DFT results

| formula | symmetry | functional | result |
|---|---|---|---|
| K3NdP2S8 | P2_1/c, monoclinic | r2SCAN+rVV10 | hole mass (at 2° from [101]) 0.55 m_e; hole mass (along [10−1]) 3.8 m_e; hole mass (along b) 24 m_e |
| H2SO4 (sulphuric acid) | C2/c, monoclinic | r2SCAN+rVV10 | hole mass (at 6° from the normal to the bc plane) 2.2 m_e; hole mass (along b) 7.2 m_e; hole mass (at 6° from c) 16 m_e |
| KNaPb2F6 | P2_1/c, monoclinic | r2SCAN | hole mass (along b) 1.1 m_e; hole mass (at 4° from a) 1.2 m_e; hole mass (at 4° from the normal to the ab plane) 11 m_e |
| K5ClF4 | R-3m | r2SCAN | hole mass (in the ab plane) 2.5 m_e |
| HoPaSi2O8 | I-4m2, tetragonal | r2SCAN | hole mass (in the ab plane) 2.3 m_e; hole mass (along c) 4.1 m_e |
| Hg3BeTe4 | I-42m, tetragonal | r2SCAN+rVV10 | hole mass (in the ab plane) 0.43 m_e; hole mass (along c) 0.42 m_e |
| NaLaSe4 | P4/nbm, tetragonal | r2SCAN+rVV10 | hole mass (in the ab plane) 0.37 m_e; hole mass (along c) 7.4 m_e |
| Rb3PrPm2Te6 | C2/m | r2SCAN+rVV10 | hole mass (along b) 0.39 m_e; hole mass (along a) 0.40 m_e; hole mass (normal to the ab plane) 2.3 m_e |
| C14H18N2O5 | P-1 | r2SCAN+rVV10 | hole mass (at 7° from a) 12 m_e |
| Ba2NdCu2NbO8 | P4/mmm, tetragonal | r2SCAN | hole mass (in the ab plane) 0.44 m_e |
| K6H2ICl3 | C2/m | r2SCAN+rVV10 | hole mass (along b) 3.8 m_e; hole mass (at 22° from [101]) 36 m_e |
| C17H23Cl2N3O2Zn | P1 | r2SCAN+rVV10 | hole mass (at 4° from a) 2.3 m_e; hole mass (at 16° from b) 13 m_e |
| SrTcO3 | Imma, orthorhombic | r2SCAN | hole mass (along a) 1.5 m_e; hole mass (along c) 1.6 m_e; hole mass (along b) 7.6 m_e |
| Cu2O(SeO4) | C2/m, monoclinic | r2SCAN | hole mass (at 3° from the normal to the bc plane) 11 m_e; hole mass (along b) 14 m_e; hole mass (at 3° from c) 26 m_e |
| NaBi(CO3)2 | Pmc21 | r2SCAN | hole mass (along a) 2.1 m_e; hole mass (along b) 5.7 m_e; hole mass (along c) 21 m_e |
| MnIn2HfO6 | R3 | r2SCAN+U | hole mass (in the ab plane) 9.7 m_e |
| NaAgCaBr4 | Imma, orthorhombic | r2SCAN+rVV10 | hole mass (along b) 1.7 m_e; hole mass (along c) 2.1 m_e; hole mass (along a) 2.7 m_e |
| Ag2CdSnBr6 | R3, rhombohedral | r2SCAN+rVV10 | hole mass (in the ab plane) 1.2 m_e; hole mass (along c) 0.95 m_e |
| M'-lutetium orthotantalate | - | r2SCAN | hole mass (at 32° from a) 2.2 m_e; hole mass (along b) 2.3 m_e; hole mass (at 32° from the normal to the ab plane) 4.8 m_e |
| NaGdTe4 | P4/nbm, tetragonal | r2SCAN+rVV10 | hole mass (in the ab plane) 0.31 m_e; hole mass (along c) 8.6 m_e |
| C14H12N2O4S | P2_1, monoclinic | r2SCAN+rVV10 | hole mass (along a) 4.0 m_e; hole mass (along b) 24 m_e |
| BaAl2Br8 | P2/c, monoclinic | r2SCAN+rVV10 | hole mass (at 6° from the normal to the ab plane) 1.8 m_e; hole mass (along b) 2.8 m_e; hole mass (at 6° from a) 15 m_e |
| CsCuRhF6 | Imma, orthorhombic | r2SCAN | hole mass (along c) 4.3 m_e; hole mass (along a) 6.2 m_e; hole mass (along b) 6.5 m_e |
| AgRuO3 | R-3 | r2SCAN | hole mass (in the ab plane) 0.86 m_e; hole mass (along c) 27 m_e |